According to r2SCAN on r2SCAN+rVV10 geometries, the reaction Ga-O + H2O → Ga-OH + H-O of one molecule with one Ga-O bond in a-InGaZnO₄ (mean over 3 typical bonds) (remark: barely checked against measurements; a learned potential made the glass; probably about 0.2 eV too low, to judge by coupled cluster on molecules; the search is unsure in glasses with a metal; many such bonds gave no path; at some sites the attacked bond doesn't fully break; at some sites it includes a lasting rearrangement of the glass; at some sites a higher saddle may lie on the way) has a ΔE‡ (relative to the separated gas molecule and glass) of 1.51 eV.
According to rev-vdW-DF2, 5L WS₂ (AbA BcB AbA BaB AcA) (sites lettered from the bottom, anions in capitals) (remark: not checked against measurements; this method probably binds layers somewhat too strongly) has an interlayer binding energy per interface of 22.62 meV/Å².
According to DD-PBE0 on HSE06 geometries, vanadium replacing silicon adjacent to chlorine replacing carbon in 4H-SiC (4H polytype, charge +2, spin 1, on the quasi-cubic site of C and the quasi-cubic site of Si, about C3v symmetry, nucleus: V with 4 C at 1.98 to 2.41 Å and 1 Cl at 2.35 Å, part of the defect and with the most spin) (remark: transition-metal guests' couplings missed their lab check; the orbital term is left out, and may be large) has an isotropic hyperfine constant a_iso of vanadium-51 of -97.9 MHz and an axial anisotropy (A_∥ − A_iso)/2 of the ⁵¹V hyperfine tensor of 39.0 MHz.
According to PBE0-D3(BJ)/SMD//B3LYP-D4 with no outer waters, the aqueous conversion of [WF(OH)4(H2O)]⁻ (octahedral, triplet) to [WOF(OH)2]⁻ (square planar, singlet) (balanced by liquid water) (remark: not checked against measurements) has a ΔG°(25 °C) of 3.1 kJ/mol.
According to r²SCAN, the (Si_{In} + O_{P}) complex in zinc blende InP (charge +2, Cs symmetry, local vibrational mode: the 6th highest of 7 found about its light atoms, in a phonon gap) (remark: the defect has a further local mode, which wasn't calculated) has a kinetic energy distribution (KED) fraction for the O atom in the defect of 0.26, a higher of the kinetic energy distribution (KED) fractions for the 2 phosphorus atoms 2.32 Å from the defect's silicon of 0.23, a lower of the kinetic energy distribution (KED) fractions for the 2 phosphorus atoms 2.32 Å from the defect's silicon of 0.22, a kinetic energy distribution (KED) fraction for the Si atom in the defect of 0.09, a squared amplitude of the normalized mass-weighted eigenvector on a P atom 2.40 Å from the defect Si of 0.07 and a vibration angle of the defect's O atom from a ⟨110⟩ direction of 2 deg.
According to PBEsol on rescaled r2SCAN geometries, a freestanding 1.12 nm thick membrane with (110) surface orientation, made of cubic W (#229) (5 atomic layers, with 7 N atoms/nm² adsorbed in an ordered layer on the top face) (remark: this method missed its lab check on elements' work functions) has a mean work function φ (upper and lower surfaces) of 5.27 eV.
At the HSE level, Se_{O} in orthorhombic PbZrO₃ (on the 4f site with 2 Zr neighbours at a mean 2.05 Å) (remark: a charge may not be stable; a lower state may be missing; the host's gap is unsure) shows a (0/-4) transition level above the valence band of 3.64 eV and a (0/-4) transition level below the conduction band of 0.29 eV.
At the r2SCAN+rVV10 level, the etch step (*N)(*O)2SiF + HF(g) + H2O(g) → (*N)(*O)SiF2 + *OH + H2O(g) (HF breaking the Si-O back bond, with H2O as the proton's relay) on amorphous Si₂N₂O terminated with 1.7 NH₂, 3.4 OH and 3.4 NH groups per nm² (at the Si that starts bonded to F at 1.59, O at 1.62, O at 1.62 and N at 1.70 Å, whose 1.62 Å bond breaks, 1.18 nm² cell) (remark: one patch of a glass that a learned potential made; one site of one small amorphous model; the surface is metastable, as it has a lower form) shows a vacuum-referenced highest occupied eigenvalue of the slab prior to the step of -6.01 eV and a lowest unoccupied level of the slab relative to the vacuum level before reaction of -1.52 eV.
According to HSE, the (Oᵢ + Ga_{In}) complex in c-In₂O₃ (charge +1, spin 1/2, on the In site with 6 O at a mean 2.19 Å, about C1 symmetry, nucleus: O with 1 O at 1.32 Å, 1 Ga at 2.01 Å and 1 In at 2.43 Å, part of the defect and with the most spin) has an isotropic ¹⁷O hyperfine constant A_iso of -49.8 MHz, a ¹⁷O anisotropic HFCC A_aniso (A∥ = A_iso + 2A_aniso) of -99.7 MHz, a ¹⁷O C_Q of 14.5 MHz, an EFG asymmetry parameter η of 0.87, a site spin magnetisation (Voronoi-cell integration) of 0.562 electrons and a net s-electron spin within the atom's projector augmented-wave sphere of 0.010 electrons.
At the HSE06-D3(BJ)//r2SCAN+rVV10 level, the etch step (*N)2(*NH)SiCl + HCl(g) → (*N)(*NH)SiCl2 + *NH (HCl breaking the Si-N back bond (to *N)) on β-Si₃N₄(0001) surface with 6.0 NH₂ groups and 6.0 NH groups per nm² (1.50 nm² cell) (remark: r2SCAN+rVV10 missed its lab check on barriers; a higher saddle may lie on the way; the saddle covers only part of the step) shows a relative TS energy (separated reactants = 0) of 2.02 eV and a reverse barrier from an intermediate of 0.17 eV.
According to PBEsol ΔSCF on r2SCAN geometries, the (C_{B} + C_{B}) complex in cubic BN (#216) (charge 0, atom: N with 2 C at 1.47 Å and 2 B at 1.59 Å, 1.5 Å from the defect) (remark: such values missed their lab check) has a N 1s XPS chemical shift relative to the defect-free host of 1.67 eV.
At the HSE level, the (Hᵢ + B_{Si}) complex in tetragonal HfSiO₄ (#141) (charge +1, spin 1/2, about C1 symmetry, nucleus: O with 1 B at 1.41 Å and 2 Hf at 2.17 to 2.28 Å, 2.44 Å from the atom with the most spin) shows an isotropic ¹⁷O hyperfine constant A_iso of -7.62 MHz, a ¹⁷O anisotropic HFCC A_aniso (A∥ = A_iso + 2A_aniso) of -12.4 MHz, a ¹⁷O C_Q of -4.24 MHz, an EFG asymmetry parameter η of 0.58, a site spin magnetisation (Voronoi-cell integration) of 0.070 electrons and a net s-electron spin within the atom's projector augmented-wave sphere of 0.002 electrons.
At the DD-r2SCAN level, the (Va_{N} + P_{N}) complex in wurtzite GaN (#186) (net spin 0 μB at charge +1 and 1 μB at charge 0, in a metastable form at charge +1) (remark: such barriers missed their lab check, and real ones can be far lower) shows a non-radiative electron-capture barrier by Marcus theory, starting from charge state +1 of 0.00 eV, a classical barrier for hole capture at charge state 0 (configuration-coordinate diagram) of 1.83 eV and a ΔE_b for h⁺ capture (Marcus), initial charge state 0 of 1.40 eV.
At the r2SCAN+rVV10 level, Sb_6 on bare wz-ZnO(101̄0) (unreacted with the surface) (remark: this method missed its lab check; a larger cell may hold a lower, longer shape; the flat form isn't level) shows an E_upright/heaped − E_flat of 0.01 eV.
At the detailed balance with unit sticking on RPBE//rev-vdW-DF2 level, AlH3(N(CH3)3) adsorbed on Al/Cu-terminated η2-CuAl(001) (axes b < c < a) (remark: the same calculation in rev-vdW-DF2 missed its lab check on binding energies) shows a log10 k_des (s⁻¹) at 200 °C of 5.1, a log10 k_des (s⁻¹) at 300 °C of 7.4 and a log10 k_des (s⁻¹) at 400 °C of 8.9.
According to r2SCAN+rVV10, Mg/W co-doped tetragonal Hf₀.₅Zr₀.₅O₂ (P42/nmc) with 3.12% Mg and 3.12% W on the cation sites (stress-free, one quasi-random Hf15Zr15MgWO64 cell) (remark: this method missed its lab check) has an energy difference from the polar Pca2_1 phase, E − E(Pca2_1) of 40.3 meV per formula unit.
According to r2SCAN+rVV10, the ligand transfer F* + HI → I* + HF, which hands I to a top Sc atom (originally bonded to 5 F) on ScF3(100) at its fivefold site (1.62 nm² cell) (remark: this method missed its lab check on barriers; a barrierless path may exist; a higher saddle may lie on the way; the saddle covers only a later part of the step; the saddle may be that of another motion) has an activation barrier from the start of the path of 0.66 eV and a transition-state energy vs. reactants at infinite separation of -0.24 eV.
At the HISS level, an O vacancy with 2 N in place of 2 O beside it near the interface of amorphous HfO2 on amorphous InGaZn4O7 (0.6 Å into the amorphous InGaZn4O7 from interface 1) (remark: one site in one model; a metastable level in HSE06; a nearby site is lower; a lower state of another sort isn't counted; includes a wider rearrangement of the stack; an unsure charge correction; the same calculation in HSE06 missed its lab check) shows a (+5/+4) charge transition level above the a-InGaZn₄O₇ VBM of 1.87 eV.
According to LDA on r2SCAN+rVV10 geometries, a Pca2_1 HfO₂ (100) slab in vacuum (6 cation layers) (polar axis c, 1×2 cell, bare, doped with 2 Sc for Hf and 1 O vacancy per 51 Å² cell, dopants in the second cation layer) (remark: not checked against measurements) has an E_sol, Sc from bixbyite Sc₂O₃, monoclinic HfO₂ given off of 0.405 eV per Sc and a doping-induced change in the vacuum level difference (dopant-side surface minus opposite surface) of -0.28 eV.
At the r²SCAN level, the Co-P pair (Co on Cu's site and P on Cu's site) in Cu (Fm-3m) (108-site supercell, 2.44 Å apart, on lattice sites 2.53 Å apart, sharing 4 host neighbours) shows an excess relaxation volume of the pair over the two separated defects combined of -1.0 Å3, a maximum host-atom displacement of 0.04 Å, a Co Bader charge of 0.18 e, a closest Co-Cu contact of 2.53 Å, an offset Δr(Co) from the lattice site of 0.05 Å and a P Bader charge of -0.57 e.
According to GGA-PBEsol, the band of the rock of CH3 bonded to Si (mixed with the antisymmetric Si-C stretch of CH3 bonded to Si; the 3rd highest in wavenumber of 3 such; 2 modes per cell) at the reacting site after the step O-H* + SiMe3(NMe2) → O-SiMe3* + HNMe2 on hydroxylated α-Al2O3(1-102), with 4.1 terminal OH and 4.1 bridging OH per nm² (1.2 nm² cell) (remark: not checked against measurements; the product may have lower forms) has an infrared intensity I_⊥ (per cell, field perpendicular to the surface plane) of 0.1 km/mol.
According to HSE, an O vacancy with added H and F near the interface of amorphous Al2O3 on amorphous SiO2 (0.6 Å into the amorphous Al2O3 from interface 1) (remark: one site in one model) has a spin-only total magnetic moment of the supercell, charge state 0 of 0.00 μB.
According to r2SCAN+rVV10//rev-vdW-DF2, the reaction AlH2(Me-amd)* → AlH(Me-amd)* + H* on Al-terminated Ni2Al3(10-11) (Me-amd: N,N'-dimethylacetamidinate) (remark: the same calculation in rev-vdW-DF2 missed its lab check) has a reaction barrier measured from the adsorbed reactant of 0.85 eV and a TS energy vs. gas-phase reactant of -2.30 eV.
According to GGA-PBEsol, the band of the symmetric B-F stretch of F bonded to B (one mode per cell) at the reacting site before the step F* + BF2* → BF3 (earlier: BF3 dissociates at its bond to F) on pristine Rh(111) (1.0 nm² cell) has an average bond length for the stretching mode of 1.357 Å.
At the r²SCAN level, an O atom (bonded to 3 Ga; 3.77 Å from the defect) at an O vacancy holding one H (charge -1; as H on metal; the missing O was bonded to 3 Ga; nearest metals Ga at 1.9 Å, Ga at 2.0 Å, Ga at 2.2 Å, Ga at 3.0 Å and Ga at 3.2 Å) in amorphous Ga₂O₃ (remark: such values missed their lab check; a learned potential made the glass; metals trap two of the electrons) shows a ¹⁷O quadrupole coupling constant (C_Q) of 3.87 MHz and an EFG asymmetry parameter η of 0.79.
According to HSE, In on Hf's site in HfO2 (P42/nmc) (remark: the host's gap may be too narrow; not checked against measurements) has a (+1/-1) transition level above the valence band of 1.53 eV and a (+1/-1) transition level below the conduction band of 4.81 eV.
At the harmonic transition-state theory on r2SCAN+rVV10//rev-vdW-DF2 level, the reaction SiH4* → SiH3* + H* on Co/Si-terminated CoSi(100) precovered with 0.6 iPr-dad per nm² (1.56 nm² cell, iPr-dad: 1,4-diisopropyl-1,4-diazabutadiene) (remark: the same calculation in rev-vdW-DF2 missed its lab check on clean surfaces' barriers; the energy of spin polarization is rev-vdW-DF2's; an adsorbed state may be short-lived; the saddle has no imaginary mode on a rigid slab; the saddle is mainly another motion than the bond's breaking; the slab's lower magnetic state isn't used) shows a log10 of the forward rate constant in s⁻¹ at 200 °C of 11.1, a log10 of the forward rate constant in s⁻¹ at 300 °C of 11.3 and a log10 of the forward rate constant in s⁻¹ at 400 °C of 11.4.
At the LAK ΔSCF on r2SCAN geometries level, an O atom (of a hydroxyl; neighbours Ga at 2.01 Å (which has 5 O), In at 2.18 Å (6 O), In at 2.38 Å (6 O); H at 0.972 Å; 0.97 Å from the defect) at interstitial H (charge +1; as a hydroxyl; nearest metals Ga at 2.5 Å, In at 2.6 Å, In at 2.8 Å, In at 2.8 Å and In at 3.1 Å) in amorphous In-Ga-Zn-O (In:Ga:Zn = 2:3:1) (remark: a learned potential made the glass; without the cell's charged background, about 0.2 eV higher per unit of positive charge) shows an O 1s core-level binding energy shift relative to the O average in the defect-free film of 1.62 eV.
At the TASK level, interstitial-type O defect near the boundary of non-crystalline La₂O₃ on non-crystalline SiO₂ (4.8 Å into the amorphous SiO2 from interface 2, bonded to 1 O + 1 Si at charge 0, bonded to 2 Si at charge -2) (remark: one site in one model; a metastable level in HSE06; the same calculation in HSE06 missed its lab check) shows a (0/-1) charge transition level above the a-La₂O₃ VBM of 0.97 eV.
At the r²SCAN level, an O atom (bonded to 2 Ga and 1 Zn; 3.28 Å from the defect) at interstitial H (charge -1; as a hydroxyl; nearest metals Ga at 2.4 Å, Ga at 2.6 Å, Ga at 2.9 Å, Zn at 3.0 Å and Ga at 3.1 Å) in amorphous Ga-Zn-O with Ga:Zn = 2:1 (remark: such values missed their lab check; a learned potential made the glass; metals trap two of the electrons) shows a ¹⁷O quadrupole coupling constant (C_Q) of 5.81 MHz and an EFG asymmetry parameter η of 0.41.
According to PBEsol at r2SCAN's lattice, the (Va_{O} + N_{O}) complex in bixbyite Y₂O₃ (charge +1, C1 symmetry, local vibrational mode: the only one, mainly a stretch of Y-N) (remark: its lab check passed, but had no case like this) has a harmonic frequency of 647 cm-1.
According to HSE, Au_{Ga} in zinc blende GaP (#216) (charge -1, spin 1/2, about Cs symmetry, nucleus: P with 4 Ga at 2.36 to 2.38 Å, 7.69 Å from the atom with the most spin, mean of 2 alike) (remark: the isotropic part lacks core polarization) has an isotropic ³¹P hyperfine coupling constant of 29.4 MHz and a ³¹P dipolar HFC A_dip (A∥ = A_iso + 2A_dip) of 9.09 MHz.